Relaxed structures from a DFT study of Cu on Ga's site at the As core of the perfect 60° dislocation in GaAs (F-43m)

They can include metastable forms and reference structures, such as a clean host or a free molecule. Learned potentials proposed many of the starting structures, and made any amorphous part.

The defect in the dipole's cell (As288CuGa287, charge -2), relaxed in r2SCAN:
576
Lattice="18.9511 -19.7375 -0.8986 22.6495 19.7375 0.508 0 0 16.0337" pbc="T T T"
As 24.825 -0.434 -0.227
As 23.017 -3.711 0.014
Ga 18.332 -2.886 -0.001
Ga 25.321 -2.872 0.016
Ga 23.185 -6.176 0.143
As 16.098 -3.761 0.084
As 20.666 -16.874 0.209
Ga 23.062 -16.049 0.187
As 23.207 -13.573 0.236
As 25.613 -10.273 0.236
Ga 20.939 -9.462 0.223
As 20.88 -6.999 0.164
As 27.961 -6.919 0.209
Ga 16.271 -6.198 0.223
As 30.337 -3.434 0.191
Ga 16.139 -16.044 0.269
As 16.288 -13.589 0.328
Ga 18.597 -12.752 0.265
Ga 25.569 -12.768 0.251
As 18.634 -10.295 0.267
Ga 27.959 -9.442 0.271
Ga 30.301 -5.992 0.273
Ga 14.077 -9.481 0.386
As 14.015 -7.061 0.389
Ga 11.639 -3.018 0.424
As 11.121 -0.658 0.398
As 11.792 -10.291 0.511
Ga 32.876 -2.74 0.497
Ga 9.478 -6.356 0.621
As 7.166 -7.049 0.725
As 9.462 -3.981 0.737
As 40.422 -0.446 0.669
As 33.503 -0.32 0.74
Ga 35.917 0.441 0.696
As 36.471 2.863 0.839
Ga 5.184 -2.855 0.862
Ga 8.182 0.275 1.008
Ga 1.201 0.428 1.045
Ga 32.145 3.97 1.009
Ga 34.454 7.043 0.962
As 5.721 -0.446 1.053
As 8.831 2.725 1.134
As 29.907 3.111 1.144
As 32.139 6.357 1.061
As 11.317 5.992 1.245
Ga 27.565 7.077 1.242
Ga 29.82 10.286 1.165
Ga 11.34 3.424 1.251
Ga 13.645 6.911 1.323
As 13.658 9.439 1.274
As 27.527 9.495 1.259
Ga 15.999 10.265 1.349
Ga 25.338 13.59 1.34
Ga 25.445 3.743 1.413
As 18.404 6.146 1.406
As 25.317 6.187 1.354
Ga 20.708 6.977 1.404
As 20.67 9.439 1.377
Ga 22.975 10.279 1.352
As 23.031 12.733 1.382
As 16.063 12.755 1.355
Ga 18.423 13.551 1.399
As 25.51 16.036 1.418
As 14.451 -0.556 1.528
As 16.248 2.823 1.457
As 23.211 2.858 1.504
Ga 18.545 3.677 1.49
As 18.618 16.015 1.462
Ga 20.996 16.857 1.469
Ga 16.67 0.372 1.672
Ga 23.619 0.419 1.734
As 21.366 -0.444 1.751
As 28.277 -0.357 1.775
As 19.522 -3.724 2.026
Ga 21.794 -2.885 1.988
As 26.605 -3.657 2.065
Ga 14.933 -2.932 2.073
Ga 28.949 -2.771 2.123
Ga 30.271 0.905 2.068
Ga 19.559 -16.036 2.22
Ga 22.058 -12.749 2.24
As 22.103 -10.278 2.23
Ga 24.431 -9.457 2.228
As 17.427 -7.022 2.227
As 24.392 -6.978 2.165
Ga 19.704 -6.178 2.16
Ga 26.718 -6.138 2.188
As 17.214 -16.892 2.261
As 19.724 -13.575 2.264
Ga 15.194 -12.735 2.346
As 29.121 -10.323 2.294
Ga 17.494 -9.467 2.276
As 31.476 -6.89 2.308
As 15.208 -10.301 2.375
Ga 12.877 -6.268 2.416
As 12.753 -3.86 2.402
Ga 10.647 -9.52 2.539
Ga 33.852 -6.126 2.455
As 34.012 -3.64 2.508
As 10.619 -7.125 2.595
Ga 36.45 -2.867 2.572
As 36.967 -0.437 2.691
Ga 39.354 0.413 2.681
Ga 6.084 -6.2 2.754
Ga 8.475 -3.089 2.789
Ga 32.573 0.729 2.788
As 6.166 -3.772 2.851
Ga 35.473 3.785 2.863
As 35.55 6.206 2.943
As 2.277 -0.423 3.044
As 33.179 3.083 2.981
As 9.069 -0.724 3.093
Ga 4.672 0.42 3.057
As 5.223 2.852 3.104
Ga 7.678 3.603 3.128
Ga 31.003 7.117 3.089
As 30.971 9.516 3.147
Ga 28.764 3.906 3.167
As 7.768 6.104 3.163
As 28.723 6.312 3.228
Ga 10.146 6.878 3.229
As 12.665 2.69 3.298
As 24.117 9.455 3.349
Ga 12.488 10.312 3.258
Ga 26.399 10.309 3.28
As 26.432 12.741 3.329
Ga 13.141 0.213 3.407
As 26.6 2.914 3.423
Ga 14.979 3.619 3.418
As 14.877 6.112 3.352
As 21.884 6.157 3.413
Ga 17.201 6.957 3.397
Ga 24.162 7.007 3.363
As 17.179 9.437 3.362
Ga 19.507 10.258 3.381
As 19.573 12.724 3.4
Ga 21.904 13.561 3.396
Ga 24.442 16.884 3.437
As 19.765 2.853 3.519
Ga 22.037 3.7 3.493
As 22.1 16.017 3.462
As 17.906 -0.454 3.723
Ga 20.16 0.405 3.715
Ga 27.045 0.498 3.726
As 24.826 -0.434 3.781
As 23.017 -3.71 4.023
Ga 18.338 -2.888 4.009
Ga 25.321 -2.871 4.025
As 16.104 -3.763 4.095
As 20.663 -16.871 4.22
Ga 23.052 -16.043 4.217
As 23.204 -13.57 4.247
As 25.613 -10.281 4.242
Ga 20.939 -9.463 4.233
As 20.88 -7 4.173
As 27.96 -6.923 4.216
Ga 16.274 -6.201 4.232
Ga 23.184 -6.174 4.152
As 30.336 -3.436 4.199
Ga 16.138 -16.043 4.278
As 16.287 -13.589 4.336
Ga 18.595 -12.751 4.276
Ga 25.57 -12.779 4.264
As 18.633 -10.294 4.276
Ga 27.958 -9.447 4.28
Ga 30.3 -5.995 4.282
Ga 14.079 -9.485 4.397
As 14.019 -7.066 4.401
Ga 11.65 -3.029 4.43
As 11.148 -0.654 4.41
As 11.794 -10.295 4.519
Ga 32.874 -2.741 4.505
Ga 9.482 -6.371 4.629
As 7.167 -7.051 4.735
As 40.43 -0.444 4.673
As 33.5 -0.32 4.749
Ga 35.913 0.442 4.705
As 9.473 -3.993 4.753
As 36.471 2.863 4.848
Ga 5.182 -2.861 4.885
Ga 32.145 3.969 5.017
Ga 34.455 7.039 4.97
As 5.713 -0.445 5.079
Ga 8.148 0.313 5.076
Ga 1.211 0.43 5.056
As 32.139 6.356 5.07
As 8.83 2.734 5.152
As 29.907 3.11 5.153
Ga 29.821 10.283 5.174
Ga 11.359 3.428 5.271
As 11.318 5.991 5.258
Ga 13.649 6.91 5.334
Ga 27.566 7.077 5.25
As 13.658 9.438 5.283
As 27.527 9.494 5.268
Ga 25.446 3.743 5.422
As 18.405 6.146 5.415
As 25.317 6.187 5.363
Ga 20.709 6.978 5.412
As 20.671 9.44 5.386
Ga 16 10.265 5.357
Ga 22.976 10.279 5.361
As 23.031 12.734 5.391
As 16.063 12.755 5.364
Ga 18.424 13.552 5.407
Ga 25.338 13.588 5.351
As 25.508 16.037 5.43
As 14.452 -0.556 5.545
As 16.251 2.825 5.469
As 23.212 2.858 5.513
Ga 18.55 3.678 5.499
As 18.621 16.016 5.469
Ga 21 16.858 5.476
Ga 16.675 0.374 5.678
Ga 23.621 0.419 5.742
As 21.369 -0.445 5.76
As 28.276 -0.357 5.783
As 19.524 -3.724 6.036
Ga 21.796 -2.885 5.997
As 26.605 -3.657 6.073
Ga 14.935 -2.936 6.082
Ga 28.949 -2.771 6.131
Ga 30.27 0.905 6.08
Ga 19.559 -16.036 6.236
As 22.103 -10.278 6.239
Ga 24.432 -9.457 6.235
As 17.428 -7.022 6.238
As 24.392 -6.979 6.171
Ga 19.705 -6.179 6.17
Ga 26.718 -6.139 6.196
As 17.215 -16.892 6.269
As 19.724 -13.575 6.273
Ga 22.058 -12.749 6.255
As 29.122 -10.324 6.303
Ga 17.494 -9.468 6.286
As 31.476 -6.89 6.317
Ga 15.194 -12.736 6.356
As 15.209 -10.303 6.385
Ga 12.877 -6.267 6.424
As 12.753 -3.857 6.417
Ga 10.649 -9.524 6.547
Ga 33.853 -6.126 6.463
As 34.013 -3.64 6.515
As 10.621 -7.131 6.605
Ga 36.452 -2.867 6.579
As 36.97 -0.437 6.696
Ga 39.358 0.413 6.687
Ga 6.082 -6.204 6.766
Ga 8.471 -3.1 6.803
Ga 32.572 0.73 6.798
As 6.163 -3.777 6.87
Ga 35.473 3.785 6.873
As 33.178 3.084 6.99
As 35.549 6.207 6.954
As 9.049 -0.735 7.106
As 2.277 -0.423 7.056
Ga 4.669 0.419 7.098
As 5.224 2.851 7.122
Ga 31.003 7.117 7.098
Ga 7.68 3.599 7.168
Ga 28.764 3.905 7.175
As 7.769 6.101 7.176
As 28.723 6.311 7.237
Ga 10.146 6.877 7.246
As 30.971 9.515 7.156
As 12.667 2.691 7.318
Ga 12.488 10.312 7.267
Ga 26.398 10.308 7.289
As 26.431 12.74 7.339
Ga 13.143 0.211 7.427
As 26.601 2.914 7.432
Ga 14.981 3.621 7.43
As 14.877 6.113 7.363
As 21.884 6.157 7.421
Ga 17.201 6.958 7.406
Ga 24.162 7.006 7.371
As 17.179 9.438 7.37
As 24.116 9.454 7.358
Ga 19.508 10.259 7.39
As 19.572 12.724 7.408
Ga 21.903 13.561 7.405
As 19.766 2.853 7.53
Ga 22.037 3.7 7.502
As 22.1 16.017 7.47
Ga 24.441 16.884 7.453
As 17.905 -0.453 7.731
Ga 20.16 0.406 7.722
Ga 27.045 0.498 7.735
As 24.826 -0.434 7.791
As 23.018 -3.712 8.032
Ga 18.337 -2.887 8.018
Ga 25.322 -2.872 8.033
As 16.103 -3.762 8.106
As 20.667 -16.873 8.231
Ga 23.062 -16.049 8.246
As 25.614 -10.275 8.247
Ga 20.939 -9.462 8.242
As 20.881 -7 8.182
As 27.961 -6.92 8.223
Ga 16.273 -6.2 8.241
Ga 23.185 -6.176 8.16
As 30.337 -3.434 8.207
Ga 16.139 -16.044 8.288
As 16.288 -13.589 8.346
As 23.207 -13.572 8.257
Ga 18.596 -12.752 8.286
Ga 25.571 -12.771 8.278
As 18.634 -10.295 8.286
Ga 27.959 -9.442 8.288
Ga 30.301 -5.993 8.289
Ga 14.078 -9.484 8.404
As 14.018 -7.065 8.41
Ga 11.639 -3.023 8.444
As 11.138 -0.647 8.415
As 11.792 -10.291 8.532
Ga 32.876 -2.74 8.513
Ga 9.482 -6.37 8.636
As 7.166 -7.052 8.746
As 40.427 -0.445 8.681
Ga 35.918 0.441 8.712
As 9.468 -3.996 8.766
As 33.504 -0.32 8.756
Ga 5.182 -2.857 8.91
As 36.471 2.863 8.856
Ga 32.145 3.97 9.026
Ga 34.453 7.043 8.98
As 5.72 -0.449 9.1
Ga 8.188 0.27 9.141
Ga 1.208 0.428 9.071
As 32.138 6.358 9.079
As 8.835 2.719 9.174
As 29.907 3.111 9.162
Ga 29.82 10.283 9.183
Ga 11.347 3.425 9.289
As 11.318 5.992 9.27
Ga 13.646 6.912 9.345
Ga 27.565 7.076 9.259
As 13.658 9.44 9.292
As 27.527 9.493 9.277
Ga 25.445 3.742 9.43
As 18.405 6.147 9.424
As 25.316 6.186 9.371
Ga 20.709 6.978 9.421
As 20.67 9.439 9.394
Ga 16 10.266 9.366
Ga 22.975 10.279 9.37
As 23.03 12.733 9.399
As 16.064 12.756 9.372
Ga 18.424 13.552 9.416
Ga 25.336 13.588 9.362
As 25.508 16.034 9.442
As 16.249 2.828 9.481
As 23.211 2.858 9.522
Ga 18.547 3.679 9.508
As 18.62 16.016 9.476
Ga 20.999 16.857 9.485
As 14.454 -0.549 9.557
Ga 16.675 0.378 9.685
As 21.366 -0.444 9.769
As 28.277 -0.356 9.792
Ga 23.619 0.419 9.751
As 19.522 -3.723 10.045
Ga 21.795 -2.885 10.006
As 26.606 -3.657 10.082
Ga 14.927 -2.931 10.09
Ga 28.95 -2.771 10.14
Ga 30.272 0.906 10.086
Ga 19.561 -16.039 10.244
As 22.104 -10.278 10.248
Ga 24.433 -9.458 10.244
As 17.427 -7.021 10.247
As 24.394 -6.979 10.18
Ga 19.704 -6.178 10.178
Ga 26.719 -6.138 10.204
As 17.215 -16.893 10.278
As 19.726 -13.576 10.282
Ga 22.061 -12.748 10.263
As 29.124 -10.315 10.31
Ga 17.493 -9.467 10.295
As 31.478 -6.885 10.324
Ga 15.194 -12.735 10.365
As 15.208 -10.301 10.394
Ga 12.873 -6.264 10.431
As 12.748 -3.856 10.426
Ga 33.854 -6.124 10.472
As 34.014 -3.638 10.524
Ga 10.645 -9.514 10.559
As 10.615 -7.12 10.62
Ga 36.452 -2.867 10.588
As 36.971 -0.437 10.705
Ga 39.359 0.412 10.696
Ga 6.078 -6.196 10.775
Ga 8.467 -3.053 10.803
Ga 32.574 0.729 10.805
As 6.165 -3.779 10.887
Ga 35.473 3.785 10.881
As 33.179 3.084 10.998
As 35.549 6.207 10.962
As 2.277 -0.429 11.061
Ga 4.682 0.4 11.137
As 5.249 2.839 11.133
Ga 31.003 7.118 11.107
As 8.912 -0.711 11.229
Ga 7.717 3.597 11.215
Ga 28.764 3.906 11.184
As 7.774 6.109 11.178
As 28.723 6.312 11.246
As 30.97 9.517 11.165
As 12.653 2.696 11.335
Ga 10.144 6.888 11.256
Ga 12.489 10.319 11.275
Ga 26.397 10.307 11.297
As 26.43 12.737 11.348
Ga 13.106 0.206 11.422
As 26.601 2.914 11.441
Ga 14.963 3.62 11.438
As 14.876 6.115 11.372
As 21.883 6.156 11.43
Ga 17.199 6.958 11.414
Ga 24.161 7.005 11.38
As 17.179 9.438 11.379
As 24.115 9.452 11.367
Ga 19.507 10.258 11.398
As 19.572 12.724 11.417
Ga 21.902 13.56 11.414
As 19.763 2.853 11.538
Ga 22.035 3.7 11.51
As 22.097 16.014 11.479
Ga 24.437 16.884 11.464
As 17.899 -0.452 11.741
Ga 20.155 0.405 11.732
Ga 27.045 0.498 11.744
As 24.826 -0.434 11.799
As 23.018 -3.711 12.04
Ga 18.332 -2.886 12.026
Ga 25.322 -2.872 12.042
As 16.098 -3.759 12.114
As 20.671 -16.878 12.237
Ga 23.068 -16.051 12.234
Ga 20.939 -9.462 12.249
As 20.88 -6.999 12.19
As 27.961 -6.919 12.233
Ga 16.27 -6.197 12.25
Ga 23.185 -6.175 12.169
As 30.337 -3.433 12.216
Ga 16.138 -16.045 12.295
As 23.211 -13.573 12.263
Ga 18.597 -12.752 12.293
Ga 25.578 -12.773 12.279
As 18.634 -10.295 12.293
As 25.615 -10.276 12.258
Ga 27.959 -9.441 12.296
Ga 30.301 -5.992 12.298
As 16.288 -13.589 12.354
Ga 14.077 -9.481 12.413
As 14.015 -7.061 12.418
Ga 11.621 -2.996 12.439
As 11.085 -0.638 12.382
As 11.792 -10.29 12.539
Ga 32.877 -2.74 12.522
Ga 9.475 -6.343 12.651
As 40.428 -0.446 12.69
Ga 35.917 0.441 12.721
As 7.166 -7.048 12.753
As 9.451 -3.97 12.78
As 33.503 -0.32 12.765
Ga 5.162 -2.814 12.907
As 36.471 2.863 12.865
Ga 32.145 3.97 13.035
Ga 34.453 7.043 12.988
As 5.788 -0.456 13.097
Ga 1.21 0.422 13.074
Cu 8.036 0.386 13.114
As 32.138 6.357 13.087
As 8.843 2.649 13.177
As 29.907 3.111 13.17
Ga 29.819 10.288 13.192
Ga 11.273 3.436 13.279
As 11.324 6.004 13.274
Ga 27.565 7.078 13.268
As 13.661 9.447 13.3
As 27.527 9.495 13.285
Ga 25.445 3.743 13.439
As 18.402 6.145 13.432
As 25.317 6.187 13.38
Ga 13.643 6.921 13.35
Ga 20.706 6.976 13.429
As 20.669 9.438 13.403
Ga 16.001 10.27 13.374
Ga 22.973 10.278 13.378
As 23.028 12.731 13.408
As 16.065 12.759 13.38
Ga 18.425 13.553 13.424
Ga 25.334 13.589 13.369
As 25.506 16.03 13.45
As 16.244 2.826 13.485
As 23.211 2.858 13.53
Ga 18.542 3.677 13.516
As 18.62 16.016 13.486
Ga 20.998 16.857 13.494
As 14.434 -0.55 13.558
Ga 16.657 0.374 13.694
As 21.365 -0.445 13.777
As 28.277 -0.356 13.801
Ga 23.619 0.419 13.759
Ga 21.794 -2.886 14.014
As 19.521 -3.723 14.052
As 26.606 -3.657 14.091
Ga 14.92 -2.927 14.097
Ga 28.949 -2.771 14.148
Ga 30.271 0.906 14.095
Ga 19.561 -16.039 14.245
As 24.393 -6.979 14.189
Ga 19.703 -6.177 14.186
Ga 26.719 -6.138 14.213
As 17.215 -16.893 14.286
As 19.727 -13.576 14.288
Ga 22.061 -12.748 14.265
As 22.104 -10.278 14.256
As 29.125 -10.314 14.32
Ga 17.494 -9.466 14.302
Ga 24.433 -9.457 14.252
As 17.426 -7.021 14.253
As 31.478 -6.885 14.334
Ga 15.194 -12.735 14.372
As 15.208 -10.301 14.401
Ga 12.87 -6.255 14.439
As 12.738 -3.847 14.421
Ga 33.854 -6.124 14.48
As 34.014 -3.638 14.533
Ga 10.645 -9.514 14.565
As 10.615 -7.12 14.623
Ga 36.452 -2.867 14.597
As 36.971 -0.437 14.714
Ga 39.359 0.412 14.704
Ga 6.088 -6.181 14.78
Ga 8.479 -2.989 14.83
Ga 32.574 0.729 14.813
As 6.182 -3.759 14.869
Ga 35.473 3.785 14.889
As 9.104 -0.632 15.012
Ga 4.672 0.399 15.05
As 33.179 3.084 15.007
As 35.549 6.207 14.97
As 2.265 -0.432 15.078
As 5.249 2.838 15.126
Ga 7.714 3.61 15.119
Ga 31.003 7.118 15.115
Ga 28.764 3.906 15.192
As 7.773 6.116 15.195
As 30.97 9.517 15.173
As 12.649 2.698 15.311
As 28.723 6.312 15.254
Ga 10.145 6.89 15.252
Ga 12.49 10.319 15.283
Ga 26.4 10.313 15.305
Ga 13.106 0.215 15.433
As 26.601 2.914 15.449
Ga 14.962 3.617 15.443
As 14.875 6.112 15.377
As 21.884 6.157 15.438
Ga 17.197 6.956 15.422
Ga 24.162 7.008 15.388
As 17.178 9.437 15.387
As 24.118 9.456 15.374
Ga 19.506 10.257 15.407
As 19.57 12.722 15.426
As 26.438 12.745 15.354
Ga 21.9 13.558 15.422
As 19.763 2.853 15.545
Ga 22.035 3.7 15.518
As 22.093 16.012 15.489
Ga 24.43 16.883 15.464
As 17.899 -0.453 15.746
Ga 20.154 0.404 15.739
Ga 27.044 0.498 15.752
